{"compound": "Cs₂GeF₂BrCl₃", "space_group": "Fmm2, No. 42", "method": "hybrid DFT (HSE06)", "mean atomic volume [Å3/atom]": 31}
{"compound": "SiSbSe₃", "system": "neutral selenium vacancy (VSe) in a sheet, 30-atom supercell", "method": "hybrid DFT (HSE06)", "electron affinity χ [eV]": 4.4}
{"compound": "Sc₃PtNi₂", "space_group": "P4/mmm, No. 123", "system": "substitutional zirconium on the scandium site (ZrSc) (8-fold site), substituted fraction x = 1/12", "method": "PET-OMAD-S (machine-learned potential)", "ΔE_sub [eV]": 0.2}
{"compound": "ZnV₂O₆", "space_group": "C2, No. 5", "method": "DFT (PBEsol)", "strong-absorption onset (α = 10 μm⁻¹) [eV]": 2.962, "reflectance (589 nm) [%]": 19.95, "RI at 589 nm": 2.615, "imaginary refractive index (589 nm)": 0.000, "RI at 193 nm": 1.572, "imaginary refractive index (193 nm)": 1.638}
{"compound": "Sc₂CS", "space_group": "R3̄m, No. 166", "system": "neutral carbon vacancy (VC), 28-atom cell, chemical potentials of the pure elements", "method": "DFT (r2SCAN)", "ΔEf [eV]": 1.5}
{"compound": "RuAgBi₂O₆", "space_group": "R3, No. 146", "system": "neutral bismuth vacancy (VBi) (site 2 of 2), 30-atom cell, chemical potentials of the pure elements", "method": "hybrid DFT (HSE06)", "remark": "doubtful: it includes the strain energy of another functional's geometry", "ΔEf [eV]": 5.1}
{"compound": "α-quartz SiO2", "space_group": "P3221", "system": "V substituting for Si, 1 in 9", "method": "EV93", "total magnetization of the cell [μ_B]": 0.999, "max. atomic spin moment ms [μ_B]": 0.913}
{"compound": "ScIrBi", "space_group": "F4̄3m, No. 216", "method": "DFT (LDA)", "density of states within about 0.2 eV of the Fermi energy [states/eV per atom]": 0.859, "mean Fermi velocity ⟨vF⟩ [10⁵ m/s]": 3.856}
{"compound": "Ca₂NBr(112̄0)", "space_group": "R3̄m, No. 166", "system": "film thickness 3.7 Å", "method": "DFT (r2SCAN)", "average nearest-neighbour interatomic distance [Å]": 2.402, "slab thickness between the outermost nuclei [Å]": 2.549, "shortest nearest-neighbor distance [Å]": 2.205}
{"compound": "Rb₂NbSeCl₅", "space_group": "I4mm, No. 107", "system": "substitutional tungsten on the niobium site (WNb), substituted fraction x = 1/4", "method": "DFT (r2SCAN)", "a [Å]": 7.172, "length of lattice vector c [Å]": 10.17, "mean distance between the dopant and its 6 nearest neighbours [Å]": 2.403, "relative change in mean atomic volume [%]": -0.530}
{"compound": "MgZrZn₂", "space_group": "P4/mmm, No. 123", "method": "DFT (PBEsol)", "θD^el [K]": 337.5}
{"compound": "FeIrO₄", "space_group": "I4₁md, No. 109", "system": "neutral iridium vacancy (VIr), 24-atom supercell", "method": "hybrid DFT (HSE06)", "remark": "doubtful: a label or description may not fit the structure that was computed", "total magnetization of the cell [μ_B]": 1, "max. atomic spin moment ms [μ_B]": 2.745}
{"compound": "BeTlSbCl₆", "space_group": "P3, No. 143", "system": "nanosheet, 1 ML", "method": "EV93", "electron effective mass m* [m₀]": 3.01}
{"compound": "Ge₉C(010)", "space_group": "Cm, No. 8", "system": "film thickness 3.9 Å", "method": "hybrid DFT (HSE06)", "remark": "doubtful", "electron affinity χ [eV]": 4.4}
{"compound": "InN", "method": "DFT (r2SCAN)", "a [Å]": 3.551, "length of lattice vector c [Å]": 5.728, "crystallographic density Dx [g cm⁻³]": 6.839, "average nearest-neighbour interatomic distance [Å]": 2.163, "average nearest-neighbor distance around N (CN = 4) [Å]": 2.166, "experimental value": "a = 3.544, c = 5.718 Å (wurtzite), density 6.88 g/cm³ (hexagonal, 298 K)"}
{"compound": "L12 TiPd₃", "space_group": "Pm3̄m, No. 221", "system": "substitutional tantalum on the titanium site (TaTi), substituted fraction x = 1/8", "method": "hybrid DFT (HSE06)", "remark": "doubtful: it includes the strain energy of another functional's geometry", "ΔE_sub [eV]": 1.2}
{"compound": "RbKC₂", "space_group": "Pnma, No. 62", "method": "DFT (PBEsol)", "Hill-averaged shear modulus GH [GPa]": 8.88, "E_Hill [GPa]": 23.29, "VRH Poisson's ratio": 0.311, "vL (polycrystal) [km/s]": 3.596, "transverse sound velocity vt of the polycrystalline aggregate [km/s]": 1.883}
{"compound": "Ti3Mo2Pt", "space_group": "Cmmm", "method": "DFT (r2SCAN)", "mean atomic volume [Å3/atom]": 16}
{"compound": "Ta₂NbVO₁₀", "space_group": "P4̄m2, No. 115", "method": "DFT (r2SCAN)", "theoretical energy gap [eV]": 2.5}
{"compound": "Sc₅S₂(001)", "space_group": "C2/c, No. 15", "system": "film thickness 15.5 Å", "method": "DFT (r2SCAN)", "work function φ [eV]": 3.4}
{"compound": "Cr₃Co₅", "space_group": "Cmmm, No. 65", "method": "DFT (r2SCAN)", "remark": "doubtful", "mean atomic volume [Å3/atom]": 12}
{"compound": "ZrTi₃Ge₂", "space_group": "Fmm2, No. 42", "method": "rev-vdW-DF2", "density of states within about 0.4 eV of the Fermi energy [states/eV per atom]": 0.990}
{"compound": "AlBiS₂(112̄0)", "space_group": "R3̄m, No. 166", "system": "film thickness 5.2 Å", "method": "HISS", "remark": "doubtful: it includes the strain energy of another functional's geometry", "surface energy [J/m^2]": 0.5}
{"compound": "Pt4S3Se3Te2", "space_group": "Cm", "system": "sheet, 1 layer", "method": "HISS+SOC", "remark": "doubtful: this k-mesh is coarse for a metal", "electron affinity χ [eV]": 5.0}